Relaxed structures from a DFT study of these cases:
- Si on N's site with added H near the interface of Si3N4 on the polar faces of GaN
- Si on N's site near the interface of Si3N4 on the polar faces of GaN

They can include metastable forms and reference structures, such as a clean host or a free molecule. Learned potentials proposed many of the starting structures, and made any amorphous part.

A periodic cell (Ga75H21N145Si51, charge +2, net moment 1 μB), relaxed in r2SCAN:
292
Lattice="11.4786 0 0 -0.4415 11.4701 0 -0.2932 -0.2245 23.9293" pbc="T T T"
H 7.237 10.328 0.017
N 10.155 1.22 0.444
N 0.024 6.614 0.541
N 9.176 4.385 0.672
N 6.987 1.951 0.806
N 3.832 2.699 0.834
N 0.758 3.546 0.828
N 6.117 4.967 0.751
N 2.154 8.849 0.822
N 10.526 9.621 0.788
N 4.296 11.083 0.782
N 1.677 0.416 0.854
N 3.049 5.759 0.859
N 8.288 7.341 0.923
N 5.244 8.072 0.878
N 7.411 10.402 1.009
Ga 8.735 2.479 1.234
Ga 1.782 7.019 1.333
Ga 10.122 7.82 1.323
Ga 9.224 10.964 1.305
Ga 6.516 0.262 1.446
Ga 3.367 0.889 1.446
Ga 0.393 1.665 1.35
Ga 5.681 3.158 1.389
Ga 2.575 4.067 1.447
Ga 10.942 4.849 1.388
Ga 7.832 5.534 1.424
Ga 4.745 6.25 1.388
Ga 0.829 10.167 1.376
Ga 6.976 8.614 1.522
Ga 3.9 9.332 1.482
N 0.346 1.711 3.343
N 8.792 2.471 3.271
N 10.958 4.789 3.312
N 7.856 5.503 3.347
N 1.699 7.079 3.333
N 10.086 7.813 3.316
N 9.211 10.913 3.308
N 6.525 0.174 3.409
N 3.459 0.924 3.409
N 5.64 3.231 3.358
N 2.563 3.982 3.396
N 4.808 6.301 3.367
N 6.971 8.61 3.438
N 3.884 9.352 3.411
N 0.793 10.1 3.372
Ga 7.004 1.976 3.943
Ga -0.034 6.547 3.931
Ga 8.287 7.295 3.919
Ga 10.513 9.621 3.944
Ga 1.671 0.426 3.984
Ga 10.086 1.212 3.995
Ga 3.889 2.711 4.011
Ga 0.802 3.478 3.976
Ga 9.202 4.237 3.951
Ga 6.079 4.999 3.987
Ga 3.022 5.784 3.952
Ga 5.202 8.068 4.033
Ga 2.103 8.848 4.017
Ga 7.449 10.411 4.001
Ga 4.335 11.141 4.05
N 7.005 1.964 5.927
N 0.817 3.468 5.94
N 9.211 4.246 5.918
N 6.083 4.995 5.935
N 3.018 5.782 5.929
N -0.036 6.499 5.889
N 8.242 7.283 5.868
N 1.673 0.412 5.983
N 10.096 1.181 5.984
N 3.888 2.713 5.969
N 5.192 8.084 5.977
N 2.095 8.867 5.991
N 10.503 9.569 5.988
N 7.471 10.396 5.982
N 4.342 11.141 6.004
Ga 10.037 7.711 6.277
Ga 7.845 5.49 6.512
Ga 6.964 8.615 6.537
Ga 6.559 0.193 6.598
Ga 3.442 0.943 6.615
Ga 0.386 1.708 6.628
Ga 8.756 2.465 6.575
Ga 5.658 3.21 6.571
Ga 2.578 4.002 6.584
Ga 10.983 4.726 6.556
Ga 4.777 6.28 6.572
Ga 1.721 7.061 6.561
Ga 3.869 9.364 6.605
Ga 0.777 10.128 6.648
Ga 9.226 10.882 6.644
N 8.757 2.509 8.533
N 5.658 3.2 8.528
N 11.021 4.691 8.518
N 7.817 5.481 8.459
N 4.819 6.288 8.53
N 1.813 7.084 8.515
N 6.886 8.678 8.493
N 6.581 0.184 8.568
N 3.466 0.965 8.576
N 0.413 1.723 8.61
N 2.596 4.016 8.555
N 3.82 9.386 8.551
Ga 10.116 8.02 8.658
N 0.718 10.22 8.713
N 9.327 10.942 8.689
Ga 9.208 4.307 9.123
Ga 7.955 7.246 9.108
Ga 5.134 8.107 9.14
Ga 10.101 1.324 9.232
Ga 6.999 1.976 9.193
Ga 3.91 2.741 9.223
Ga 6.085 4.955 9.159
Ga 3.084 5.775 9.203
Ga 0.195 6.355 9.159
Ga 7.47 10.404 9.224
Ga 4.336 11.147 9.186
Ga 1.76 0.51 9.33
Ga 0.88 3.471 9.263
Ga 2.093 8.874 9.264
Si 10.614 9.992 9.512
N 9.21 4.374 11.04
N -0.033 6.644 11.04
N 8.354 7.405 10.976
N 6.155 5.002 11.103
N 3.023 5.821 11.141
N 5.248 8.068 11.068
N 4.29 11.113 11.119
N 10.074 1.303 11.162
N 7.003 1.984 11.156
N 3.914 2.782 11.174
N 2.148 8.862 11.202
N 7.454 10.425 11.176
N 1.75 0.478 11.3
N 0.845 3.551 11.251
N 10.591 9.901 11.32
Ga 6.482 0.184 11.729
Ga 8.769 2.609 11.713
Ga 10.964 4.874 11.679
Ga 7.885 5.635 11.723
Ga 4.814 6.269 11.717
Ga 10.122 7.964 11.677
Ga 6.994 8.627 11.705
Ga 5.681 3.236 11.799
Ga 1.71 7.074 11.838
Ga 3.947 9.308 11.776
Ga 3.525 1.002 11.893
Ga 0.366 1.747 11.896
Ga 2.623 4.072 11.943
Ga 9.101 11.101 11.959
Ga 1.003 10.171 12.086
H 0.21 1.523 13.42
H 3.784 1.146 13.466
N 6.119 0.019 13.553
N 8.946 2.987 13.556
N 10.804 5.231 13.586
N 8.106 5.814 13.618
N 5.032 6.116 13.601
N 10.015 7.863 13.569
N 6.994 8.298 13.571
N 1.414 7.152 13.735
N 4.075 8.701 13.744
N 2.966 4.298 13.801
N 9.044 0.018 13.944
N 5.594 3.153 13.867
H -0.004 4.569 14.023
N 1.588 9.838 13.973
H 6.564 3.4 14.098
Si 9.16 4.605 14.094
Si 8.421 7.46 14.133
H 4.281 9.632 14.142
Si 5.51 7.623 14.199
Si -0.208 6.872 14.256
Si 4.57 4.665 14.367
H 0.456 2.675 14.454
Si 2.403 8.35 14.496
H 9.345 10.998 14.509
Si 5.604 1.345 14.591
Si 6.97 11.197 14.632
Si 8.841 1.753 14.728
N 0.557 3.428 15.137
N 7.267 1.394 15.286
Si 2.184 3.92 15.27
Si 0.902 10.617 15.268
N 1.525 0.823 15.503
N 10.675 10.657 15.676
N 3.379 2.748 15.839
N 9.213 4.351 15.753
N 8.489 7.89 15.833
N 4.663 0.464 15.901
N 10.11 1.857 15.907
N 5.709 7.661 15.902
N 6.599 10.183 15.923
N -0.382 6.813 15.998
N 4.721 4.842 16.091
Si 10.627 3.479 16.175
N 2.817 8.05 16.168
Si -0.097 0.817 16.291
Si 3.027 1.188 16.279
H 9.051 5.128 16.382
N 1.962 5.272 16.389
Si 7.054 8.601 16.443
Si 9.812 7.6 16.896
Si 4.39 7.933 16.906
N 1.294 10.032 16.895
Si 5.279 10.871 16.926
Si 4.546 3.348 16.985
H 6.439 2.075 17.077
Si 0.509 5.768 17.148
Si 3.453 5.401 17.206
Si -0.36 10.205 17.303
N 4.256 9.582 17.528
N 11.087 4.223 17.611
Si 2.519 9.174 17.61
N 5.699 2.363 17.721
H 6.815 6.044 17.827
N 2.596 1.357 17.921
N 10.306 8.922 17.939
N -0.139 0.323 18.003
N 9.4 6.439 18.073
N 4.073 6.703 18.1
N 6.859 0.121 18.173
N 3.496 4.005 18.194
N 7.097 8.768 18.15
H 2.062 0.61 18.34
N 0.608 6.758 18.58
H 8.732 2.146 18.686
Si 7.93 5.99 18.786
Si 2.675 2.731 18.935
Si 7.378 10.362 18.884
N 9.652 2.209 19.115
Si 10.068 3.888 19.051
Si 5.913 1.272 19.155
N 8.361 4.426 19.328
N 2.114 8.85 19.335
Si 10.364 0.686 19.419
Si 10.569 6.514 19.365
N 8.984 10.673 19.502
Si 10.113 9.296 19.648
Si 6.507 8.121 19.717
Si 4.282 6.275 19.828
Si 1.609 7.267 19.94
N 4.982 -0.076 19.951
N 1.302 3.024 19.963
N 3.823 2.29 20.11
N 10.935 4.981 20.072
N 5.429 4.897 20.167
N 7.501 6.855 20.241
N 2.568 5.858 20.266
N 9.898 7.767 20.314
N 4.899 7.92 20.272
N 6.646 9.748 20.318
N 6.408 2.469 20.368
Si 7.117 4.037 20.427
N 2.147 0.313 20.5
Si 1.131 4.651 20.609
N -0.024 9.883 20.602
Si 1.721 10.059 20.585
Si 3.78 0.732 20.791
Si 4.899 3.36 20.751
Si 4.784 9.728 20.804
Si 1.134 1.59 21.047
N 10.992 0.929 21.131
H -0.383 10.697 21.116
Si 8.694 7.364 21.466
H 0.164 8.227 21.523
N 0.704 7.362 21.561
N 3.139 9.867 21.68
Si 7.262 10.083 21.918
N 8.365 0.275 22.142
N 7.36 4.298 22.168
N 0.776 4.819 22.32
N 8.206 8.734 22.329
N 4.51 3.629 22.408
N 9.545 6.016 22.36
N 5.533 10.137 22.409
H 7.559 0.824 22.465
N 4.08 0.93 22.47
Si 9.803 1.249 22.485
N 1.675 2.286 22.534
N 10.12 3.022 22.514
H 5.488 6.119 22.563
Si -0.166 6.226 22.635
Si 8.966 4.384 22.822
Si 5.779 4.717 22.926
Si 3.425 2.394 23.038
Si 0.38 3.338 23.031
Si 4.051 10.818 22.954
H 1.919 8.636 23.728
H 10.159 9.382 23.694
H 7.947 7.276 23.84
H 4.979 7.907 23.787

A periodic cell (Ga75H21N145Si51, charge +2, net moment 1 μB), relaxed in r2SCAN:
292
Lattice="11.4786 0 0 -0.4415 11.4701 0 -0.2932 -0.2245 23.9293" pbc="T T T"
H 7.174 10.344 -0.002
N 10.15 1.237 0.428
N 0.023 6.626 0.535
N 9.177 4.4 0.672
N 6.115 4.983 0.747
N 10.526 9.639 0.75
N 1.678 0.443 0.824
N 6.981 1.974 0.79
N 3.828 2.718 0.831
N 0.751 3.564 0.828
N 2.158 8.857 0.797
N 4.291 11.097 0.777
N 3.042 5.775 0.859
N 8.285 7.351 0.9
N 5.237 8.079 0.86
N 7.394 10.415 0.982
Ga 8.728 2.502 1.221
Ga 0.391 1.681 1.335
Ga 1.774 7.035 1.334
Ga 10.118 7.838 1.295
Ga 0.837 10.187 1.327
Ga 9.21 10.979 1.258
Ga 6.51 0.285 1.429
Ga 3.364 0.907 1.436
Ga 5.677 3.178 1.386
Ga 2.569 4.084 1.445
Ga 10.939 4.872 1.395
Ga 7.83 5.552 1.421
Ga 4.74 6.262 1.383
Ga 6.973 8.62 1.494
Ga 3.901 9.342 1.467
N 0.347 1.744 3.324
N 8.784 2.508 3.254
N 10.954 4.83 3.324
N 7.856 5.536 3.344
N 1.685 7.101 3.333
N 10.087 7.849 3.274
N 0.819 10.134 3.313
N 9.197 10.948 3.252
N 6.515 0.206 3.384
N 3.463 0.956 3.394
N 5.641 3.263 3.354
N 2.556 4.007 3.397
N 4.8 6.318 3.363
N 6.97 8.617 3.406
N 3.891 9.371 3.393
Ga 10.079 1.244 3.943
Ga 7.001 2.002 3.929
Ga 3.012 5.811 3.95
Ga -0.058 6.601 3.948
Ga 8.306 7.329 3.918
Ga 10.529 9.668 3.86
Ga 7.43 10.423 3.94
Ga 1.675 0.455 3.955
Ga 3.89 2.742 4.003
Ga 0.792 3.511 3.973
Ga 9.195 4.268 3.95
Ga 6.084 5.031 3.988
Ga 5.206 8.085 4.015
Ga 2.107 8.874 3.992
Ga 4.33 11.164 4.029
N 10.549 9.694 5.827
N 1.69 0.47 5.949
N 10.089 1.233 5.932
N 7.003 1.988 5.915
N 0.795 3.519 5.945
N 9.203 4.277 5.922
N 6.096 5.035 5.941
N 2.999 5.816 5.933
N -0.076 6.587 5.925
N 8.281 7.327 5.86
N 7.428 10.4 5.908
N 3.895 2.759 5.962
N 5.196 8.094 5.959
N 2.113 8.895 5.961
N 4.337 11.167 5.983
Ga 10.057 7.877 6.346
Ga 10.964 4.797 6.549
Ga 7.863 5.55 6.516
Ga 6.966 8.615 6.52
Ga 9.19 10.92 6.464
Ga 6.556 0.21 6.565
Ga 3.454 0.983 6.594
Ga 0.379 1.736 6.59
Ga 8.755 2.49 6.558
Ga 5.669 3.246 6.563
Ga 2.567 4.032 6.574
Ga 4.766 6.3 6.567
Ga 1.701 7.105 6.551
Ga 3.887 9.383 6.58
Ga 0.808 10.177 6.602
N 6.567 0.197 8.541
N 8.794 2.44 8.525
N 5.69 3.238 8.522
N 2.564 4.026 8.548
N 10.978 4.829 8.522
N 7.866 5.533 8.475
N 4.775 6.281 8.53
N 1.73 7.131 8.518
N 6.892 8.623 8.489
Si 9.736 8.844 8.474
N 3.912 9.381 8.529
N 9.204 10.642 8.457
N 3.511 1.021 8.556
N 0.39 1.72 8.584
N 0.98 10.263 8.615
Ga 9.202 4.276 9.124
Ga 5.169 8.071 9.145
Ga 10.115 1.158 9.183
Ga 7.004 1.976 9.18
Ga 3.928 2.788 9.209
Ga 0.833 3.507 9.239
Ga 6.106 4.999 9.152
Ga 3.027 5.79 9.197
Ga 0.101 6.503 9.207
Ga 8.106 7.28 9.179
Ga 2.214 8.888 9.234
Ga 7.38 10.373 9.205
Ga 4.338 11.163 9.169
Ga 1.81 0.552 9.291
Ga -0.358 9.807 9.873
N 9.2 4.338 11.041
N 10.069 1.209 11.11
N 7.003 1.966 11.145
N 6.142 4.994 11.1
N 2.993 5.822 11.14
N -0.071 6.662 11.068
N 8.337 7.371 11.064
N 5.241 8.051 11.077
N 4.297 11.104 11.106
N 3.911 2.788 11.162
N 0.824 3.537 11.227
N 2.139 8.872 11.205
N 7.462 10.392 11.167
N 1.753 0.455 11.281
Ga 6.492 0.166 11.727
Ga 8.783 2.556 11.689
Ga 10.951 4.862 11.676
Ga 7.865 5.6 11.749
Ga 4.795 6.254 11.719
Ga 6.986 8.597 11.736
N 10.655 9.832 11.69
Ga 5.682 3.225 11.79
Ga 10.082 7.92 11.786
Ga 3.954 9.3 11.779
Ga 3.53 1.001 11.87
Ga 0.359 1.715 11.855
Ga 2.606 4.064 11.934
Ga 1.691 7.082 11.851
Ga 9.116 11.037 11.997
Ga 1.063 10.181 12.237
H 3.762 1.124 13.445
H 0.179 1.506 13.381
N 8.971 2.932 13.538
N 6.12 -0.002 13.552
N 10.809 5.189 13.59
N 8.081 5.747 13.647
N 5.017 6.093 13.602
N 6.991 8.259 13.603
N 9.99 7.782 13.656
N 2.953 4.275 13.798
N 1.402 7.149 13.752
N 4.078 8.67 13.756
N 5.591 3.131 13.863
N 9.041 -0.018 13.96
H -0.004 4.515 14.014
N 1.661 9.832 14.048
H 6.558 3.387 14.096
Si 9.163 4.551 14.092
Si 8.397 7.392 14.18
Si 5.503 7.593 14.215
H 4.28 9.601 14.156
Si -0.211 6.824 14.295
Si 4.56 4.64 14.366
H 0.462 2.638 14.47
Si 2.419 8.316 14.529
H 9.341 10.959 14.52
Si 5.612 1.327 14.595
Si 6.966 11.17 14.641
Si 8.848 1.718 14.729
N 0.558 3.394 15.149
N 7.27 1.372 15.287
Si 2.182 3.899 15.275
Si 0.922 10.595 15.315
N 1.527 0.804 15.515
N 10.689 10.625 15.692
N 3.384 2.732 15.839
N 9.212 4.301 15.752
N 4.667 0.448 15.905
N 10.112 1.823 15.912
N 5.701 7.636 15.917
N 8.47 7.84 15.871
N 6.594 10.16 15.933
N -0.381 6.774 16.029
N 4.716 4.827 16.089
Si 10.629 3.446 16.188
N 2.816 8.02 16.197
Si -0.096 0.789 16.302
Si 3.033 1.174 16.285
H 9.026 5.079 16.372
N 1.959 5.249 16.397
Si 7.044 8.575 16.459
Si 9.809 7.569 16.916
Si 4.39 7.912 16.927
N 1.299 10.017 16.936
Si 5.278 10.854 16.935
Si 4.548 3.335 16.988
H 6.441 2.062 17.081
Si 3.453 5.386 17.21
Si 0.51 5.737 17.171
Si -0.361 10.182 17.325
N 4.257 9.565 17.54
N 11.085 4.196 17.623
Si 2.523 9.153 17.638
N 5.701 2.351 17.725
H 6.818 6.031 17.839
N 2.599 1.344 17.926
N -0.142 0.304 18.015
N 10.302 8.899 17.952
N 9.403 6.414 18.096
N 4.076 6.682 18.115
N 6.857 0.109 18.178
N 3.498 3.99 18.195
N 7.088 8.755 18.163
H 2.067 0.596 18.345
N 0.613 6.736 18.598
H 8.727 2.13 18.686
Si 7.929 5.975 18.802
Si 2.675 2.72 18.937
Si 7.374 10.349 18.891
N 9.645 2.192 19.12
Si 10.064 3.872 19.063
Si 5.911 1.261 19.16
N 8.358 4.409 19.34
Si 10.359 0.672 19.427
Si 10.572 6.497 19.382
N 2.118 8.832 19.356
N 8.981 10.658 19.509
Si 6.504 8.111 19.731
Si 10.11 9.282 19.66
Si 4.284 6.26 19.84
N 4.977 -0.085 19.954
N 1.303 3.014 19.964
Si 1.612 7.252 19.956
N 3.823 2.282 20.11
N 10.934 4.963 20.082
N 5.433 4.885 20.169
N 2.572 5.843 20.279
N 7.5 6.846 20.253
N 9.903 7.755 20.326
N 4.897 7.909 20.285
N 6.64 9.741 20.324
N 6.405 2.456 20.376
Si 7.117 4.021 20.437
N 2.143 0.306 20.506
Si 1.133 4.639 20.615
N -0.027 9.876 20.609
Si 1.719 10.052 20.597
Si 3.776 0.727 20.794
Si 4.899 3.351 20.755
Si 4.782 9.721 20.811
N 10.99 0.924 21.135
Si 1.131 1.585 21.051
H -0.385 10.694 21.119
Si 8.694 7.361 21.473
H 0.17 8.224 21.526
N 0.709 7.358 21.568
N 3.138 9.865 21.689
Si 7.264 10.085 21.919
N 8.362 0.279 22.135
N 7.359 4.295 22.172
N 0.778 4.821 22.323
N 8.21 8.737 22.325
H 7.553 0.829 22.449
N 4.507 3.632 22.407
N 9.546 6.016 22.361
N 5.531 10.14 22.412
N 4.076 0.935 22.47
Si 9.799 1.257 22.482
N 1.67 2.291 22.535
N 10.117 3.029 22.508
H 5.489 6.123 22.551
Si -0.164 6.226 22.639
Si 8.966 4.388 22.823
Si 5.777 4.723 22.923
Si 3.421 2.402 23.037
Si 0.375 3.344 23.032
Si 4.048 10.825 22.955
H 1.936 8.622 23.704
H 10.154 9.393 23.657
H 7.939 7.277 23.816
H 4.964 7.906 23.768

A periodic cell (Ga75H21N145Si51, charge +1, net moment 2 μB), relaxed in r2SCAN:
292
Lattice="11.4786 0 0 -0.4415 11.4701 0 -0.2932 -0.2245 23.9293" pbc="T T T"
H 7.2 10.332 0.009
N 10.157 1.229 0.437
N 0.029 6.62 0.534
N 9.178 4.391 0.67
N 1.684 0.43 0.833
N 6.989 1.957 0.803
N 3.836 2.706 0.837
N 0.762 3.553 0.827
N 6.121 4.971 0.754
N 3.056 5.763 0.85
N 2.165 8.853 0.807
N 10.531 9.632 0.767
N 4.299 11.087 0.785
N 8.289 7.347 0.912
N 5.247 8.074 0.88
N 7.405 10.406 0.995
Ga 8.735 2.488 1.243
Ga 1.789 7.025 1.332
Ga 10.125 7.831 1.314
Ga 9.219 10.971 1.288
Ga 0.398 1.67 1.351
Ga 5.686 3.164 1.4
Ga 10.944 4.856 1.391
Ga 7.836 5.543 1.429
Ga 4.747 6.254 1.399
Ga 0.841 10.177 1.356
Ga 6.521 0.269 1.456
Ga 3.368 0.895 1.452
Ga 2.579 4.077 1.453
Ga 6.981 8.618 1.524
Ga 3.905 9.335 1.489
N 0.352 1.721 3.338
N 8.793 2.486 3.272
N 10.96 4.797 3.307
N 7.862 5.515 3.346
N 1.707 7.087 3.321
N 10.096 7.829 3.287
N 0.816 10.114 3.337
N 9.206 10.935 3.275
N 6.53 0.183 3.413
N 3.466 0.934 3.409
N 5.646 3.241 3.364
N 2.566 3.992 3.399
N 4.812 6.308 3.373
N 6.979 8.618 3.433
N 3.894 9.357 3.415
Ga -0.034 6.563 3.928
Ga 8.306 7.309 3.928
Ga 10.525 9.652 3.906
Ga 1.677 0.433 3.985
Ga 10.088 1.222 3.992
Ga 7.008 1.984 3.955
Ga 3.894 2.721 4.02
Ga 0.803 3.489 3.983
Ga 9.206 4.252 3.962
Ga 6.09 5.011 4.001
Ga 3.023 5.795 3.966
Ga 5.215 8.075 4.045
Ga 2.106 8.854 4.016
Ga 7.458 10.416 4.004
Ga 4.339 11.146 4.057
N 7.007 1.968 5.934
N 0.816 3.482 5.943
N 9.212 4.258 5.924
N 6.095 5.006 5.945
N 3.019 5.791 5.939
N -0.033 6.512 5.862
N 8.268 7.298 5.856
N 10.523 9.646 5.869
N 1.683 0.428 5.978
N 10.095 1.201 5.976
N 3.894 2.723 5.975
N 5.206 8.089 5.987
N 2.097 8.87 5.989
N 7.475 10.397 5.982
N 4.346 11.144 6.008
Ga 10.075 7.793 6.305
Ga 7.863 5.523 6.532
Ga 6.567 0.19 6.603
Ga 3.446 0.949 6.619
Ga 0.386 1.718 6.627
Ga 8.761 2.479 6.583
Ga 5.665 3.22 6.581
Ga 2.577 4.009 6.591
Ga 10.983 4.756 6.563
Ga 4.78 6.285 6.585
Ga 1.701 7.063 6.573
Ga 6.991 8.604 6.557
Ga 3.873 9.362 6.611
Ga 0.768 10.136 6.629
Ga 9.241 10.886 6.624
N 8.755 2.503 8.54
N 5.656 3.195 8.537
N 11.016 4.679 8.527
N 7.808 5.475 8.476
N 4.806 6.281 8.541
N 1.778 7.07 8.529
N 6.913 8.645 8.513
N 6.582 0.171 8.573
N 3.468 0.96 8.58
N 0.413 1.718 8.61
N 2.593 4.01 8.562
Ga 10.119 7.998 8.585
N 3.824 9.37 8.557
N 0.729 10.223 8.699
N 9.326 10.942 8.674
Ga 9.203 4.306 9.133
Ga 5.155 8.095 9.145
Ga 10.101 1.311 9.229
Ga 6.998 1.966 9.195
Ga 3.907 2.737 9.224
Ga 6.085 4.956 9.166
Ga 3.063 5.778 9.207
Ga 0.132 6.365 9.204
Ga 8.037 7.231 9.175
Ga 7.478 10.381 9.218
Ga 4.334 11.134 9.185
Ga 1.755 0.5 9.327
Ga 0.871 3.469 9.263
Ga 2.082 8.859 9.256
Si 10.609 9.947 9.463
N 9.199 4.363 11.057
N 6.14 4.983 11.116
N 3.018 5.807 11.15
N -0.024 6.609 11.097
N 8.3 7.375 11.064
N 5.235 8.058 11.079
N 4.283 11.1 11.121
N 10.069 1.289 11.164
N 6.997 1.969 11.163
N 3.904 2.766 11.179
N 2.136 8.845 11.203
N 7.447 10.408 11.177
N 1.743 0.462 11.304
N 0.838 3.533 11.26
N 10.581 9.87 11.296
Ga 6.479 0.167 11.725
Ga 8.765 2.596 11.718
Ga 10.957 4.852 11.702
Ga 4.806 6.258 11.72
Ga 10.098 7.928 11.658
Ga 6.977 8.614 11.729
Ga 5.671 3.221 11.797
Ga 7.863 5.615 11.757
Ga 3.932 9.294 11.772
Ga 3.518 0.985 11.891
Ga 0.36 1.73 11.896
Ga 2.615 4.06 11.942
Ga 1.703 7.055 11.853
Ga 9.104 11.074 11.937
Ga 0.978 10.148 12.07
H 0.202 1.516 13.424
H 3.8 1.137 13.468
N 6.111 0 13.553
N 8.937 2.975 13.567
N 10.788 5.215 13.612
N 5.022 6.11 13.609
N 10.005 7.85 13.572
N 6.981 8.301 13.603
N 8.085 5.797 13.658
N 2.959 4.285 13.806
N 1.41 7.139 13.755
N 4.064 8.689 13.754
N 9.035 0.005 13.945
N 5.586 3.141 13.872
H -0.02 4.557 14.049
N 1.579 9.827 13.974
H 6.558 3.387 14.099
Si 9.146 4.591 14.115
Si 8.413 7.451 14.14
H 4.27 9.624 14.143
Si 5.5 7.616 14.211
Si -0.22 6.863 14.258
Si 4.564 4.655 14.368
H 0.45 2.666 14.461
Si 2.394 8.341 14.503
H 9.335 10.983 14.504
Si 5.593 1.33 14.583
Si 6.963 11.181 14.63
Si 8.832 1.735 14.73
N 0.553 3.411 15.154
N 7.256 1.378 15.286
Si 2.179 3.911 15.275
Si 0.898 10.607 15.268
N 1.521 0.813 15.507
N 10.672 10.647 15.682
N 3.373 2.739 15.848
N 9.201 4.33 15.775
N 8.486 7.886 15.844
N 4.656 0.454 15.905
N 10.102 1.842 15.913
N 5.702 7.65 15.916
N 6.592 10.177 15.931
N -0.388 6.807 16.006
N 4.716 4.834 16.094
Si 10.62 3.464 16.186
N 2.812 8.045 16.181
Si -0.101 0.808 16.291
Si 3.023 1.178 16.283
H 9.049 5.115 16.396
N 1.959 5.263 16.396
Si 7.048 8.593 16.446
Si 9.809 7.595 16.9
Si 4.384 7.928 16.915
N 1.293 10.03 16.901
Si 5.275 10.865 16.928
Si 4.542 3.34 16.987
H 6.43 2.063 17.072
Si 0.505 5.762 17.15
Si 3.451 5.394 17.209
Si -0.361 10.2 17.307
N 4.253 9.578 17.539
N 11.085 4.216 17.618
Si 2.516 9.17 17.614
N 5.696 2.356 17.722
H 6.814 6.041 17.833
N 2.594 1.349 17.927
N 10.306 8.918 17.946
N -0.141 0.318 18.008
N 9.399 6.436 18.081
N 4.069 6.696 18.107
N 6.859 0.118 18.176
N 3.495 3.999 18.198
N 7.095 8.764 18.155
H 2.058 0.604 18.346
N 0.607 6.753 18.584
H 8.735 2.142 18.679
Si 7.929 5.988 18.791
Si 2.673 2.727 18.937
Si 7.377 10.358 18.886
N 9.649 2.205 19.119
Si 10.067 3.886 19.055
Si 5.915 1.269 19.156
N 8.359 4.423 19.333
N 2.111 8.847 19.341
Si 10.364 0.684 19.423
Si 10.569 6.511 19.369
N 8.983 10.671 19.507
Si 6.506 8.12 19.722
Si 10.113 9.294 19.652
Si 4.28 6.271 19.831
Si 1.607 7.264 19.943
N 4.981 -0.075 19.954
N 1.299 3.021 19.963
N 3.817 2.29 20.117
N 10.933 4.979 20.075
N 5.429 4.895 20.167
N 7.5 6.853 20.245
N 2.567 5.855 20.27
N 9.9 7.766 20.317
N 4.898 7.918 20.277
N 6.644 9.748 20.32
N 6.404 2.468 20.369
Si 7.116 4.035 20.432
N 2.146 0.312 20.506
Si 1.13 4.649 20.611
N -0.025 9.882 20.607
Si 1.72 10.058 20.591
Si 3.779 0.732 20.796
Si 4.897 3.36 20.754
Si 4.784 9.729 20.808
N 10.992 0.929 21.134
Si 1.133 1.59 21.051
H -0.384 10.698 21.12
Si 8.695 7.364 21.469
H 0.166 8.227 21.524
N 0.706 7.362 21.561
N 3.14 9.868 21.683
Si 7.264 10.086 21.919
N 8.365 0.279 22.142
N 7.361 4.297 22.169
N 0.777 4.821 22.319
N 8.208 8.737 22.323
N 4.513 3.63 22.41
N 9.546 6.017 22.358
N 5.533 10.14 22.409
H 7.562 0.82 22.486
N 4.081 0.932 22.474
Si 9.804 1.254 22.491
N 1.678 2.292 22.533
N 10.122 3.027 22.51
H 5.492 6.117 22.561
Si -0.164 6.228 22.639
Si 8.968 4.386 22.824
Si 5.781 4.717 22.933
Si 3.427 2.397 23.043
Si 0.383 3.342 23.034
Si 4.053 10.821 22.962
H 1.943 8.634 23.715
H 10.164 9.393 23.674
H 7.94 7.278 23.83
H 4.978 7.905 23.789
